Computed values

Calculations on the (111) surface of CoSi<sub>2</sub>, terminated by a Si-Co-Si trilayer and initially bare, after adsorbing 3.6 S per square nanometre (1.10 nm² cell) with r2SCAN+rVV10 (remark: a rebuilt layer, which a real surface needn't reach; from a provisional projection) yield an average ICOHP of the S-Si bonds for added S coordinated to 2 Si of -6.03 eV and an average S–Si ICOBI of added S atoms coordinated to 2 Si of 0.87.